First-principles data

the aqueous cleavage of the Ge-Ge bond of Ge(GeH3)3-GeH3 (a cluster model of germanium) by HF with H3O⁺, 3 further explicit waters, etchant at 1 mol/L, its parts already together, dissociative path | r2SCAN-D4/SMD//B3LYP-D4 (remark: this method missed its lab check) | Gibbs energy of the reactant complex relative to the separated reactants (25 °C) 31.1 kJ/mol | Gibbs energy of the first transition state relative to the separated reactants (Ge-Ge breaks and 2 H transfers, 25 °C) 163.6 kJ/mol | Gibbs energy of the intermediate relative to the separated reactants (with the bond broken and nothing in its place, 25 °C) 129.9 kJ/mol | Gibbs energy of the second transition state relative to the separated reactants (Ge-F forms and 2 H transfers, 25 °C) 129.9 kJ/mol | Gibbs energy of the product complex relative to the separated reactants (25 °C) 48.8 kJ/mol
Si–O bond rupture by aqueous H2F3⁻ attack on borosilicate glass modeled as the Si(OH)3–OB(OH)3⁻ cluster, 3 added explicit waters, c(etchant) = 1 mol/L, along the associative path | ωB97M-V/C-PCM//B3LYP-D4 (remark: this method missed its lab check; continuum solvation is poor at so high a charge) | Gibbs energy of the reactant complex relative to the separated reactants (25 °C) -4.4 kJ/mol | Gibbs energy of the first transition state relative to the separated reactants (Si-F forms, 25 °C) 41.3 kJ/mol | Gibbs energy of the first intermediate relative to the separated reactants (adduct, 25 °C) 34.8 kJ/mol | Gibbs energy of the second transition state relative to the separated reactants (H transfer, 25 °C) 36.6 kJ/mol | Gibbs energy of the second intermediate relative to the separated reactants (adduct, 25 °C) 13.9 kJ/mol | Gibbs energy of the third transition state relative to the separated reactants (Si-O breaks, 25 °C) 16.0 kJ/mol
wet-etch step in which aqueous NH2O⁻ breaks the Si-H bond in silicon native oxide (modeled as the cluster Si(OSiH3)2(SiH3)-H), 3 added explicit waters, c(etchant) = 1 mol/L, along the associative path | ωB97M-V/SMD//B3LYP-D4 (remark: this method missed its lab check) | Gibbs energy of the reactant complex relative to the separated reactants (25 °C) 26.2 kJ/mol | Gibbs energy of the intermediate relative to the separated reactants (adduct, 25 °C) -22.3 kJ/mol | Gibbs energy of the second transition state relative to the separated reactants (Si-H breaks and H transfer, 25 °C) 29.6 kJ/mol | Gibbs energy of the product complex relative to the separated reactants (25 °C) -102.3 kJ/mol
attack of HF2⁻, accompanied by NH4⁺, that cleaves the Si–Ge bond of SiH(GeH3)2-GeH3 (a molecular model of SiGe) in water, reactants plus 3 explicit H2O, preformed etchant complex conc. 1 M, associative mechanism | ωB97M-V/C-PCM//B3LYP-D4 (remark: this method missed its lab check) | Gibbs energy of the reactant complex relative to the separated reactants (25 °C) 40.3 kJ/mol | Gibbs energy of the first transition state relative to the separated reactants (Si-F forms and 2 H transfers, 25 °C) 79.3 kJ/mol | Gibbs energy of the first intermediate relative to the separated reactants (adduct, 25 °C) 68.4 kJ/mol | Gibbs energy of the second intermediate relative to the separated reactants (with the bond broken and a new group on the center, 25 °C) 98.6 kJ/mol | Gibbs energy of the third transition state relative to the separated reactants (H transfer, 25 °C) 100.1 kJ/mol | Gibbs energy of the product complex relative to the separated reactants (25 °C) -29.7 kJ/mol
aqueous Hf–N bond scission via acid hydrolysis with H3O⁺ in a Hf(OH)3-NH2 cluster representing the oxidized surface of hafnium nitride, with 3 extra water molecules treated explicitly, 1 mol L⁻¹ etchant, via hydrolysis | PBE0-D3(BJ)/SMD//B3LYP-D4 (remark: this method missed its lab check; includes the metal's uptake of water; the metal may hold too few waters) | Gibbs energy of the reactant complex relative to the separated reactants (25 °C) -121.7 kJ/mol | Gibbs energy of the transition state relative to the separated reactants (Hf-N breaks, 25 °C) -71.5 kJ/mol | Gibbs energy of the product complex relative to the separated reactants (25 °C) -134.2 kJ/mol
the aqueous cleavage of the Si-O bond of Si(CH3)2-O in the ring Si(CH3)2O(SiH2O) (a cluster model of a low-k organosilicate) by water (helped by H3PO4), 3 further explicit waters, etchant at 1 mol/L, associative path | ωB97M-V/SMD//B3LYP-D4 (remark: this method missed its lab check) | Gibbs energy of the reactant complex relative to the separated reactants (25 °C) 24.7 kJ/mol | Gibbs energy of the intermediate relative to the separated reactants (adduct, 25 °C) 36.4 kJ/mol | Gibbs energy of the second transition state relative to the separated reactants (Si-O breaks and 2 H transfers, 25 °C) 46.8 kJ/mol
neutral Si–Ge bond hydrolysis in Si(OH)3–Ge(SiH3)3 (SiGe cluster model) in water, associative mechanism, in pure water, 3 extra water molecules treated explicitly | LC-ωPBE-D3(BJ)/SMD//B3LYP-D4 (remark: this method missed its lab check) | Gibbs energy of the reactant complex relative to the separated reactants (25 °C) 4.0 kJ/mol | Gibbs energy of the first intermediate relative to the separated reactants (adduct, 25 °C) 61.0 kJ/mol | Gibbs energy of the second transition state relative to the separated reactants (Si-Ge breaks and H transfer, 25 °C) 69.0 kJ/mol | Gibbs energy of the second intermediate relative to the separated reactants (with the bond broken and a new group on the center, 25 °C) 49.5 kJ/mol | Gibbs energy of the product complex relative to the separated reactants (25 °C) -60.6 kJ/mol
aqueous cleavage of the Si-Sb bond of SiH2(OH)-SbH2 (a cluster model of antimony-doped silicon) by acid hydrolysis with H3O⁺, 3 added explicit waters, c(etchant) = 1 mol/L, along the associative path | DLPNO-CCSD(T)/CBS//B3LYP-D4 plus ωB97M-V/SMD solvation (remark: this method missed its lab check; probably too high, as the hydronium must stay beside the bond) | Gibbs energy of the reactant complex relative to the separated reactants (25 °C) 32.9 kJ/mol | Gibbs energy of the first transition state relative to the separated reactants (2 H transfers, 25 °C) 114.2 kJ/mol | Gibbs energy of the first intermediate relative to the separated reactants (with the bond whole, 25 °C) 86.2 kJ/mol | Gibbs energy of the second intermediate relative to the separated reactants (adduct, 25 °C) 97.5 kJ/mol | Gibbs energy of the third transition state relative to the separated reactants (Si-Sb breaks and H transfer, 25 °C) 102.3 kJ/mol | Gibbs energy of the product complex relative to the separated reactants (25 °C) -32.5 kJ/mol
Si-Ge bond oxidation by H2O2 + NH3 in water (SiGe, cluster model SiH(GeH3)(OH)-GeH3), 3 additional explicit water molecules, 1 M preassociated etchant, stepwise oxidation | r2SCAN-D4/SMD//B3LYP-D4 (remark: this method missed its lab check) | Gibbs energy of the reactant complex relative to the separated reactants (25 °C) 9.5 kJ/mol | Gibbs energy of the first transition state relative to the separated reactants (Si-O forms and H transfer, 25 °C) 30.6 kJ/mol | Gibbs energy of the intermediate relative to the separated reactants (adduct, 25 °C) 25.2 kJ/mol | Gibbs energy of the second transition state relative to the separated reactants (Ge-O forms, Si-Ge breaks, O-O breaks and H transfer, 25 °C) 9.1 kJ/mol | Gibbs energy of the product complex relative to the separated reactants (25 °C) -430.9 kJ/mol
aqueous-phase scission of the silicon–oxygen bond in SiF3-OSi(OH)3 (a molecular model for SiO2) by HF, 6 added explicit waters, c(etchant) = 1 mol/L, along the associative path | ωB97M-V/SMD//B3LYP-D4 (remark: this method missed its lab check) | Gibbs energy of the reactant complex relative to the separated reactants (25 °C) 10.9 kJ/mol | Gibbs energy of the first transition state relative to the separated reactants (Si-F forms and H transfer, 25 °C) 23.5 kJ/mol | Gibbs energy of the first intermediate relative to the separated reactants (adduct, 25 °C) -17.8 kJ/mol | Gibbs energy of the second transition state relative to the separated reactants (Si-O forms, 25 °C) 3.2 kJ/mol | Gibbs energy of the second intermediate relative to the separated reactants (adduct, 25 °C) -13.3 kJ/mol | Gibbs energy of the third transition state relative to the separated reactants (H transfer, 25 °C) -11.8 kJ/mol
Si-N cleavage reaction in the SiN_x wet etch by aqueous HF (model cluster Si(OH)3-NHSiH3), 6 added explicit waters, c(etchant) = 1 mol/L, along the associative path | LC-ωPBE-D3(BJ)/SMD//B3LYP-D4 (remark: this method missed its lab check) | Gibbs energy of the reactant complex relative to the separated reactants (25 °C) 20.0 kJ/mol | Gibbs energy of the first transition state relative to the separated reactants (Si-F forms, 25 °C) 53.3 kJ/mol | Gibbs energy of the intermediate relative to the separated reactants (adduct, 25 °C) -6.7 kJ/mol | Gibbs energy of the second transition state relative to the separated reactants (Si-N breaks, 25 °C) 4.2 kJ/mol | Gibbs energy of the product complex relative to the separated reactants (25 °C) -20.5 kJ/mol
the aqueous cleavage of the Si-H bond of Si-H at a corner of a ten-atom cage cut from silicon and capped with H, as on a (111) face (a cluster model of silicon) by F⁻ with NH4⁺, 3 further explicit waters, etchant at 1 mol/L, its parts already together, associative path | LC-ωPBE-D3(BJ)/SMD//B3LYP-D4 (remark: this method missed its lab check) | Gibbs energy of the reactant complex relative to the separated reactants (25 °C) 26.0 kJ/mol | Gibbs energy of the intermediate relative to the separated reactants (adduct, 25 °C) 69.6 kJ/mol | Gibbs energy of the second transition state relative to the separated reactants (Si-H breaks and H transfer, 25 °C) 140.6 kJ/mol | Gibbs energy of the product complex relative to the separated reactants (25 °C) 9.9 kJ/mol
the aqueous cleavage of the Si-O bond of Si(OSiH3)F2-OSiH3 (a cluster model of SiO2) by water, 1 further explicit water, in pure water, associative path | PBE0-D3(BJ)/SMD//B3LYP-D4 (remark: this method missed its lab check) | Gibbs energy of the reactant complex relative to the separated reactants (25 °C) 24.1 kJ/mol | Gibbs energy of the first transition state relative to the separated reactants (Si-O forms, 25 °C) 39.6 kJ/mol | Gibbs energy of the first intermediate relative to the separated reactants (adduct, 25 °C) 35.4 kJ/mol | Gibbs energy of the second transition state relative to the separated reactants (2 H transfers, 25 °C) 70.8 kJ/mol | Gibbs energy of the second intermediate relative to the separated reactants (adduct, 25 °C) 46.7 kJ/mol | Gibbs energy of the third transition state relative to the separated reactants (Si-O breaks, 25 °C) 48.3 kJ/mol
SiH3-SiH3 silicon cluster model with its Si-Si bond oxidized by H2O2 in aqueous solution, etchant 1 mol/L, concerted oxidation, no added explicit water molecules | DLPNO-CCSD(T)/CBS//B3LYP-D4 plus ωB97M-V/SMD solvation (remark: this method missed its lab check) | Gibbs energy of the reactant complex relative to the separated reactants (25 °C) 23.3 kJ/mol | Gibbs energy of the transition state relative to the separated reactants (2 Si-O bonds form, Si-Si breaks and O-O breaks, 25 °C) 170.3 kJ/mol | Gibbs energy of the product complex relative to the separated reactants (25 °C) -499.6 kJ/mol
the aqueous cleavage of the Si-O bond of Si(OH)2-O in the ring Si(OH)2O(SiH2O) (a cluster model of strained SiO2) by water (helped by NH3), 3 further explicit waters, etchant at 1 mol/L, associative path | LC-ωPBE-D3(BJ)/SMD//B3LYP-D4 (remark: this method missed its lab check) | Gibbs energy of the reactant complex relative to the separated reactants (25 °C) 5.2 kJ/mol | Gibbs energy of the first transition state relative to the separated reactants (Si-O forms and H transfer, 25 °C) 26.2 kJ/mol | Gibbs energy of the intermediate relative to the separated reactants (adduct, 25 °C) -28.0 kJ/mol | Gibbs energy of the second transition state relative to the separated reactants (Si-O breaks, 25 °C) -20.1 kJ/mol | Gibbs energy of the product complex relative to the separated reactants (25 °C) -80.9 kJ/mol
Si–O bond breaking in Si(OH)3-OAl(OH)2(H2O) (a cluster representing aluminum silicate) via H3O⁺-assisted hydrolysis in water, 3 added explicit waters, c(etchant) = 1 mol/L, along the associative path | r2SCAN-D4/SMD//B3LYP-D4 (remark: this method missed its lab check; includes the metal's uptake of water; the metal may hold too few waters; forms with a further bridge, which can be much lower, were left out) | Gibbs energy of the reactant complex relative to the separated reactants (25 °C) -27.8 kJ/mol | Gibbs energy of the first intermediate relative to the separated reactants (adduct, 25 °C) 30.5 kJ/mol | Gibbs energy of the second transition state relative to the separated reactants (H transfer, 25 °C) 36.1 kJ/mol | Gibbs energy of the second intermediate relative to the separated reactants (adduct, 25 °C) 16.0 kJ/mol | Gibbs energy of the third transition state relative to the separated reactants (Si-O breaks, 25 °C) 35.6 kJ/mol